Relaxed structures from a DFT study of Ni on Si's site at the 90° Shockley partial in Si (Fd-3m)

They can include metastable forms and reference structures, such as a clean host or a free molecule. Learned potentials proposed many of the starting structures, and made any amorphous part.

The defect in the dipole's cell (NiSi575, charge -1, net moment 1 μB), relaxed in r2SCAN:
576
Lattice="18.8433 -18.9121 -0.0004 21.0148 18.9121 -0.0003 0 0 15.3992" pbc="T T T"
Si 16.443 -12.998 0.043
Si 23.078 -12.994 0.043
Si 18.66 -12.208 0.036
Si 25.252 -12.161 0.036
Si 11.928 -9.851 0.03
Si 7.473 -6.654 0.05
Si 9.705 -5.786 0.045
Si 30.711 5.795 0.047
Si 32.943 6.66 0.046
Si 26.256 9.056 0
Si 28.495 9.859 0.031
Si 15.141 12.208 0.001
Si 21.748 12.212 0.034
Si 17.324 13.012 0.03
Si 23.964 12.999 0.045
Si 20.999 -16.154 0.098
Si 16.531 -15.359 0.083
Si 9.695 -3.37 0.066
Si 31.769 -2.854 0.106
Si 5.06 -2.748 0.105
Si 35.329 2.748 0.09
Si 8.648 2.897 0.126
Si 30.717 3.381 0.068
Si 4.333 3.565 0.099
Si 17.212 15.365 0.076
Si 23.863 15.359 0.087
Si 19.393 16.165 0.084
Si 37.867 -0.397 0.15
Si 2.47 0.401 0.186
Si 35.569 0.38 0.178
Si 4.73 -0.392 0.258
Si 31.292 -0.582 0.544
Si 9.091 0.618 0.531
Si 11.364 0.629 1.421
Si 29.051 -0.624 1.487
Si 15.755 -0.394 1.689
Si 24.678 0.403 1.718
Si 26.367 -5.932 1.848
Si 26.43 -3.596 1.816
Si 13.152 -3.472 1.822
Si 19.905 -3.541 1.829
Si 28.641 -2.909 1.799
Si 15.455 -2.74 1.817
Si 22.14 -2.737 1.822
Si 22.42 -0.387 1.767
Si 18.021 0.395 1.753
Si 18.293 2.746 1.814
Si 24.976 2.75 1.831
Si 11.778 2.911 1.782
Si 20.531 3.548 1.828
Si 27.273 3.487 1.842
Si 13.994 3.597 1.8
Si 14.054 5.937 1.839
Si 15.292 -9.84 1.927
Si 21.943 -9.849 1.917
Si 28.52 -9.8 1.866
Si 17.524 -9.056 1.916
Si 24.139 -9.043 1.907
Si 30.738 -6.793 1.865
Si 17.56 -6.692 1.875
Si 24.162 -6.7 1.868
Si 13.086 -5.853 1.877
Si 19.793 -5.901 1.867
Si 20.634 5.908 1.865
Si 27.337 5.866 1.889
Si 16.257 6.714 1.857
Si 22.868 6.698 1.876
Si 9.685 6.796 1.859
Si 16.273 9.062 1.89
Si 22.898 9.062 1.915
Si 11.904 9.805 1.867
Si 25.129 9.847 1.929
Si 18.473 9.858 1.91
Si 18.429 12.213 1.948
Si 17.677 -16.146 2.013
Si 19.877 -15.355 2.013
Si 13.086 -13.018 1.977
Si 19.777 -12.998 1.967
Si 15.312 -12.211 1.964
Si 21.976 -12.203 1.961
Si 10.813 -9.025 1.957
Si 10.827 -6.619 1.958
Si 32.91 -5.97 1.954
Si 6.316 -5.885 1.98
Si 32.845 -3.637 2.014
Si 6.241 -3.513 2.017
Si 34.977 -2.755 2.025
Si 8.464 -2.648 2.027
Si 31.95 2.662 2.029
Si 5.435 2.768 2.034
Si 34.171 3.521 2.012
Si 7.565 3.658 2.039
Si 7.506 5.99 1.967
Si 29.595 6.632 1.961
Si 29.608 9.036 1.959
Si 25.103 12.219 1.964
Si 20.628 13.006 1.961
Si 20.517 15.363 2.002
Si 22.717 16.152 2.015
Si 1.377 -0.402 2.091
Si 38.967 0.401 2.072
Si 34.596 -0.409 2.185
Si 5.802 0.421 2.204
Si 8.084 -0.311 2.389
Si 32.322 0.327 2.394
Si 12.382 -0.303 3.418
Si 28.048 0.309 3.467
Si 25.757 -0.398 3.618
Si 14.68 0.407 3.592
Si 29.648 -3.749 3.745
Si 16.556 -3.538 3.75
Si 25.428 -2.743 3.732
Si 12.028 -2.645 3.739
Si 19.092 -0.398 3.69
Si 21.347 0.408 3.698
Si 15.003 2.752 3.718
Si 17.226 3.543 3.742
Si 10.774 3.756 3.734
Si 18.636 -9.843 3.846
Si 25.224 -9.828 3.837
Si 27.421 -9.052 3.793
Si 14.168 -9.048 3.848
Si 20.851 -9.05 3.837
Si 14.199 -6.667 3.807
Si 20.885 -6.691 3.797
Si 27.425 -6.733 3.776
Si 29.644 -6.054 3.777
Si 16.454 -5.901 3.795
Si 23.1 -5.888 3.789
Si 23.206 -3.531 3.751
Si 18.818 -2.749 3.75
Si 28.399 2.656 3.756
Si 21.614 2.76 3.753
Si 23.875 3.548 3.761
Si 17.324 5.903 3.78
Si 23.973 5.911 3.8
Si 10.78 6.061 3.772
Si 12.999 6.738 3.772
Si 19.541 6.699 3.794
Si 26.226 6.68 3.816
Si 13.002 9.057 3.792
Si 19.568 9.058 3.83
Si 15.197 9.838 3.828
Si 21.784 9.85 3.844
Si 20.998 -16.153 3.945
Si 16.548 -15.35 3.936
Si 16.451 -12.99 3.894
Si 23.078 -12.994 3.892
Si 18.666 -12.203 3.887
Si 25.252 -12.161 3.885
Si 11.929 -9.849 3.881
Si 7.473 -6.653 3.901
Si 9.705 -5.786 3.896
Si 9.695 -3.369 3.916
Si 35.351 2.759 3.948
Si 30.729 3.382 3.923
Si 4.332 3.565 3.948
Si 30.716 5.797 3.898
Si 32.947 6.664 3.899
Si 26.253 9.06 3.852
Si 28.493 9.86 3.884
Si 15.165 12.171 3.871
Si 21.747 12.212 3.881
Si 17.338 13.002 3.884
Si 23.963 12.999 3.893
Si 17.237 15.355 3.936
Si 23.862 15.359 3.933
Si 19.413 16.162 3.941
Si 31.775 -2.883 3.962
Si 5.06 -2.747 3.952
Si 37.937 -0.393 4.026
Si 2.463 0.4 4.023
Si 8.647 2.895 3.976
Si 4.725 -0.392 4.098
Si 35.682 0.402 4.079
Si 31.333 -0.607 4.386
Si 9.09 0.617 4.381
Si 29.076 -0.617 5.315
Si 11.362 0.628 5.272
Si 15.757 -0.394 5.545
Si 28.654 -2.902 5.649
Si 22.431 -0.386 5.617
Si 18.024 0.397 5.613
Si 24.694 0.403 5.57
Si 11.778 2.909 5.633
Si 28.52 -9.8 5.715
Si 30.737 -6.788 5.712
Si 17.562 -6.691 5.725
Si 24.167 -6.694 5.718
Si 13.086 -5.853 5.728
Si 19.795 -5.899 5.718
Si 26.372 -5.925 5.697
Si 26.439 -3.587 5.663
Si 13.153 -3.471 5.673
Si 19.906 -3.539 5.68
Si 15.455 -2.74 5.67
Si 22.142 -2.735 5.673
Si 18.292 2.748 5.667
Si 24.982 2.75 5.679
Si 20.53 3.548 5.684
Si 27.282 3.483 5.689
Si 13.993 3.596 5.652
Si 14.054 5.935 5.693
Si 20.633 5.909 5.718
Si 27.341 5.864 5.736
Si 16.259 6.707 5.712
Si 22.867 6.699 5.731
Si 9.684 6.796 5.709
Si 11.903 9.808 5.714
Si 13.09 -13.017 5.829
Si 19.783 -12.994 5.818
Si 15.316 -12.209 5.815
Si 21.98 -12.199 5.811
Si 15.294 -9.838 5.778
Si 21.946 -9.845 5.767
Si 17.525 -9.054 5.766
Si 10.814 -9.025 5.808
Si 24.142 -9.039 5.757
Si 10.828 -6.619 5.809
Si 32.917 -5.983 5.803
Si 6.313 -5.882 5.829
Si 7.505 5.989 5.816
Si 29.599 6.628 5.814
Si 29.609 9.034 5.809
Si 16.278 9.052 5.752
Si 22.896 9.063 5.767
Si 25.128 9.849 5.782
Si 18.477 9.852 5.762
Si 18.438 12.206 5.802
Si 25.101 12.221 5.815
Si 20.635 13.002 5.813
Si 17.69 -16.142 5.868
Si 19.886 -15.35 5.864
Si 32.858 -3.654 5.868
Si 6.238 -3.51 5.867
Si 34.987 -2.762 5.871
Si 8.462 -2.647 5.877
Si 1.409 -0.4 5.949
Si 39.021 0.411 5.939
Si 31.96 2.655 5.881
Si 5.432 2.767 5.884
Si 34.178 3.522 5.865
Si 7.563 3.657 5.888
Si 20.53 15.358 5.858
Si 22.726 16.151 5.868
Si 34.629 -0.412 6.03
Si 5.792 0.419 6.053
Si 8.077 -0.31 6.238
Si 32.355 0.318 6.233
Si 12.379 -0.303 7.268
Si 28.084 0.315 7.32
Si 14.675 0.406 7.441
Si 19.11 -0.397 7.546
Si 25.788 -0.396 7.466
Si 27.422 -9.05 7.642
Si 20.889 -6.689 7.647
Si 27.429 -6.73 7.625
Si 29.646 -6.048 7.626
Si 16.456 -5.9 7.645
Si 23.104 -5.885 7.639
Si 29.662 -3.743 7.595
Si 16.56 -3.537 7.601
Si 23.212 -3.528 7.599
Si 18.824 -2.748 7.603
Si 25.434 -2.738 7.579
Si 12.026 -2.645 7.589
Si 21.377 0.404 7.561
Si 15.002 2.75 7.569
Si 28.413 2.66 7.603
Si 21.623 2.758 7.606
Si 17.224 3.542 7.595
Si 23.886 3.54 7.616
Si 10.773 3.758 7.583
Si 17.324 5.9 7.635
Si 10.779 6.063 7.622
Si 12.998 6.744 7.622
Si 19.54 6.7 7.647
Si 12.999 9.065 7.644
Si 16.454 -12.99 7.745
Si 23.079 -12.993 7.743
Si 18.669 -12.202 7.738
Si 25.252 -12.16 7.735
Si 11.93 -9.851 7.732
Si 18.639 -9.841 7.696
Si 25.226 -9.826 7.687
Si 14.169 -9.048 7.698
Si 20.853 -9.048 7.687
Si 7.471 -6.651 7.748
Si 14.2 -6.666 7.658
Si 9.704 -5.785 7.745
Si 30.721 5.787 7.749
Si 23.977 5.906 7.652
Si 26.231 6.673 7.668
Si 19.569 9.059 7.685
Si 26.255 9.056 7.702
Si 15.196 9.843 7.682
Si 21.784 9.851 7.697
Si 28.493 9.863 7.73
Si 15.162 12.177 7.731
Si 21.748 12.212 7.736
Si 17.34 12.998 7.732
Si 23.964 13 7.746
Si 21 -16.153 7.799
Si 16.551 -15.349 7.786
Si 9.694 -3.369 7.766
Si 31.795 -2.893 7.807
Si 5.061 -2.747 7.806
Si 35.358 2.754 7.799
Si 8.645 2.897 7.826
Si 30.744 3.368 7.784
Si 4.334 3.566 7.8
Si 32.949 6.661 7.751
Si 17.24 15.347 7.786
Si 23.863 15.36 7.789
Si 19.415 16.16 7.789
Si 37.956 -0.393 7.867
Si 2.469 0.401 7.89
Si 35.711 0.402 7.92
Si 4.729 -0.391 7.958
Si 31.406 -0.611 8.235
Si 9.086 0.618 8.23
Si 11.36 0.628 9.121
Si 29.153 -0.62 9.15
Si 15.754 -0.394 9.391
Si 24.768 0.389 9.449
Si 26.375 -5.921 9.544
Si 26.447 -3.584 9.506
Si 13.152 -3.471 9.522
Si 19.916 -3.538 9.531
Si 28.657 -2.889 9.494
Si 15.455 -2.74 9.518
Si 22.157 -2.734 9.527
Si 22.477 -0.388 9.482
Si 18.02 0.396 9.457
Si 18.293 2.747 9.516
Si 25 2.743 9.535
Si 11.776 2.91 9.482
Si 20.531 3.549 9.532
Si 27.298 3.472 9.546
Si 13.992 3.597 9.501
Si 14.053 5.936 9.541
Si 15.294 -9.841 9.627
Si 21.947 -9.845 9.617
Si 28.52 -9.795 9.565
Si 17.525 -9.055 9.616
Si 24.143 -9.037 9.607
Si 30.735 -6.773 9.568
Si 17.564 -6.691 9.575
Si 24.17 -6.693 9.567
Si 13.086 -5.852 9.577
Si 19.798 -5.898 9.568
Si 20.634 5.909 9.568
Si 27.348 5.857 9.588
Si 16.258 6.709 9.564
Si 22.868 6.699 9.579
Si 9.685 6.8 9.559
Si 16.276 9.055 9.604
Si 22.898 9.063 9.617
Si 11.901 9.82 9.567
Si 25.129 9.848 9.63
Si 18.474 9.856 9.614
Si 17.684 -16.146 9.722
Si 19.882 -15.353 9.717
Si 13.088 -13.032 9.678
Si 19.781 -12.996 9.67
Si 15.312 -12.214 9.664
Si 21.979 -12.2 9.662
Si 10.815 -9.022 9.656
Si 10.827 -6.618 9.658
Si 32.912 -5.959 9.659
Si 6.315 -5.884 9.68
Si 6.24 -3.512 9.718
Si 34.979 -2.768 9.71
Si 8.463 -2.647 9.727
Si 31.97 2.582 9.732
Si 5.434 2.769 9.735
Si 34.167 3.502 9.713
Si 7.564 3.66 9.739
Si 7.506 5.992 9.667
Si 29.6 6.638 9.655
Si 29.609 9.04 9.654
Si 18.433 12.21 9.657
Si 25.103 12.219 9.666
Si 20.631 13.004 9.666
Si 20.524 15.361 9.712
Si 22.722 16.153 9.722
Si 32.83 -3.627 9.755
Si 1.394 -0.4 9.81
Si 34.654 -0.417 9.85
Si 38.995 0.404 9.807
Si 5.799 0.421 9.907
Si 8.081 -0.31 10.09
Si 32.392 0.212 10.159
Si 12.378 -0.303 11.116
Si 28.284 0.285 11.224
Si 25.905 -0.419 11.342
Si 14.675 0.407 11.29
Si 29.685 -3.681 11.449
Si 16.56 -3.537 11.449
Si 18.823 -2.749 11.449
Si 25.46 -2.747 11.438
Si 12.027 -2.645 11.439
Si 19.102 -0.398 11.386
Si 21.364 0.406 11.392
Si 15.001 2.751 11.417
Si 17.224 3.542 11.443
Si 10.773 3.758 11.433
Si 18.636 -9.845 11.546
Si 25.23 -9.82 11.536
Si 14.17 -9.046 11.547
Si 20.852 -9.05 11.537
Si 27.426 -9.035 11.491
Si 14.201 -6.665 11.506
Si 20.891 -6.69 11.497
Si 27.438 -6.711 11.474
Si 29.65 -6.001 11.475
Si 16.456 -5.9 11.494
Si 23.108 -5.886 11.489
Si 23.227 -3.528 11.452
Si 28.445 2.653 11.458
Si 21.623 2.758 11.451
Si 23.887 3.543 11.459
Si 17.324 5.9 11.483
Si 23.977 5.907 11.499
Si 10.779 6.063 11.472
Si 12.997 6.743 11.47
Si 19.54 6.701 11.496
Si 26.232 6.674 11.513
Si 12.998 9.063 11.49
Si 19.568 9.06 11.534
Si 15.191 9.849 11.533
Si 21.784 9.852 11.546
Si 21 -16.152 11.65
Si 16.537 -15.358 11.638
Si 16.446 -12.997 11.595
Si 23.081 -12.991 11.593
Si 18.662 -12.206 11.588
Si 25.255 -12.155 11.585
Si 11.933 -9.846 11.579
Si 7.473 -6.653 11.6
Si 9.705 -5.786 11.595
Si 9.695 -3.369 11.616
Si 31.744 -2.631 11.592
Si 35.341 2.74 11.65
Si 30.749 3.403 11.596
Si 4.334 3.567 11.65
Si 30.725 5.808 11.582
Si 32.95 6.669 11.593
Si 26.256 9.056 11.551
Si 28.495 9.86 11.581
Si 15.152 12.186 11.579
Si 21.748 12.212 11.585
Si 17.33 13.006 11.586
Si 23.964 12.999 11.596
Si 17.223 15.357 11.635
Si 23.862 15.359 11.639
Si 19.402 16.161 11.644
Si 5.06 -2.747 11.656
Si 37.914 -0.396 11.742
Si 2.469 0.401 11.74
Si 8.646 2.896 11.676
Si 4.729 -0.392 11.808
Si 35.643 0.38 11.797
Ni 31.119 -0.472 11.928
Si 9.089 0.618 12.081
Si 11.362 0.628 12.971
Si 29.227 -0.625 13.194
Si 15.754 -0.394 13.239
Si 24.733 0.391 13.247
Si 22.454 -0.389 13.303
Si 18.02 0.396 13.303
Si 11.777 2.91 13.332
Si 28.519 -9.794 13.412
Si 30.728 -6.776 13.402
Si 17.561 -6.694 13.424
Si 24.168 -6.699 13.419
Si 13.086 -5.853 13.426
Si 19.795 -5.902 13.416
Si 26.372 -5.93 13.4
Si 26.45 -3.596 13.376
Si 13.152 -3.472 13.371
Si 19.911 -3.541 13.376
Si 28.657 -2.894 13.372
Si 15.455 -2.74 13.367
Si 22.15 -2.736 13.368
Si 18.293 2.746 13.364
Si 24.996 2.742 13.374
Si 20.531 3.549 13.378
Si 27.295 3.475 13.382
Si 13.993 3.597 13.35
Si 14.053 5.936 13.39
Si 20.634 5.909 13.416
Si 27.346 5.858 13.433
Si 16.258 6.71 13.413
Si 22.868 6.699 13.427
Si 9.684 6.801 13.408
Si 11.9 9.818 13.41
Si 13.072 -13.037 13.524
Si 19.779 -12.997 13.518
Si 15.301 -12.222 13.513
Si 21.977 -12.202 13.511
Si 15.288 -9.847 13.476
Si 21.945 -9.848 13.466
Si 17.521 -9.06 13.465
Si 10.815 -9.024 13.505
Si 24.14 -9.041 13.457
Si 10.828 -6.619 13.507
Si 6.315 -5.885 13.53
Si 32.881 -5.911 13.48
Si 32.786 -3.557 13.5
Si 7.506 5.992 13.516
Si 29.602 6.629 13.503
Si 29.61 9.034 13.506
Si 16.275 9.056 13.451
Si 22.898 9.063 13.466
Si 25.13 9.848 13.479
Si 18.473 9.858 13.463
Si 18.431 12.212 13.504
Si 25.103 12.219 13.515
Si 20.63 13.004 13.515
Si 17.682 -16.146 13.568
Si 19.88 -15.353 13.565
Si 6.241 -3.512 13.568
Si 34.948 -2.75 13.557
Si 8.463 -2.648 13.577
Si 31.903 2.635 13.56
Si 5.434 2.768 13.585
Si 34.142 3.493 13.556
Si 7.564 3.66 13.588
Si 20.52 15.36 13.559
Si 22.719 16.151 13.57
Si 1.393 -0.401 13.658
Si 34.428 -0.433 13.675
Si 38.995 0.405 13.651
Si 32.02 0.255 13.802
Si 5.799 0.421 13.756
Si 8.082 -0.31 13.94
Si 12.38 -0.303 14.966
Si 28.032 0.312 15.037
Si 14.676 0.406 15.139
Si 19.102 -0.399 15.232
Si 25.753 -0.405 15.178
Si 21.364 0.405 15.234
Si 27.421 -9.052 15.343
Si 20.885 -6.694 15.346
Si 27.427 -6.733 15.328
Si 29.647 -6.06 15.331
Si 16.455 -5.901 15.343
Si 23.099 -5.891 15.337
Si 29.656 -3.759 15.304
Si 16.559 -3.538 15.298
Si 23.205 -3.534 15.301
Si 18.822 -2.75 15.297
Si 25.426 -2.749 15.282
Si 12.027 -2.645 15.288
Si 28.393 2.656 15.316
Si 15.002 2.75 15.266
Si 21.621 2.758 15.298
Si 17.225 3.541 15.292
Si 23.884 3.542 15.302
Si 10.774 3.759 15.282
Si 17.325 5.899 15.331
Si 23.977 5.907 15.346
Si 10.779 6.065 15.32
Si 12.998 6.745 15.318
Si 19.541 6.7 15.344
Si 12.998 9.066 15.336
Si 18.634 -9.847 15.395
Si 25.224 -9.828 15.387
Si 20.849 -9.053 15.386
Si 14.167 -9.049 15.397
Si 14.199 -6.667 15.356
Si 26.231 6.674 15.361
Si 19.568 9.059 15.382
Si 15.186 9.864 15.369
Si 21.784 9.851 15.394
